Pb3SSe2 (space group Immm) by DFT-PBEsol => lattice constant a 4.259 Å, unit-cell edge length b 6.034 Å, lattice parameter c 12.79 Å, theoretical density 8.204 g/cm3, ⟨dNN⟩ 2.987 Å
TiBr2, 2D sheet by DFT-r2SCAN => lattice constant a 3.429 Å, unit-cell edge length b 6.198 Å, ⟨dNN⟩ 2.599 Å, out-of-plane distance between the outermost atoms 3.791 Å, smallest first-neighbour distance of bromine 2.576 Å, longest Br bond length in the first coordination shell 2.848 Å
orthorhombic PtPdAuIn (space group Pmm2, #25), +1% biaxial strain in the (001) plane by DFT-PBE => lattice constant a 3.063 Å, unit-cell edge length b 3.866 Å, lattice parameter c 5.876 Å, theoretical density 14.64 g/cm3, ⟨dNN⟩ 2.861 Å, smallest first-neighbour distance of palladium 2.864 Å
SiGe5N8 (space group Pm), +0.8% biaxial strain in the (001) plane by DFT-r2SCAN => lattice constant a 8.030 Å, unit-cell edge length b 3.076 Å, lattice parameter c 7.959 Å, theoretical density 4.921 g/cm3, ⟨dNN⟩ 1.810 Å, smallest first-neighbour distance of silicon 1.735 Å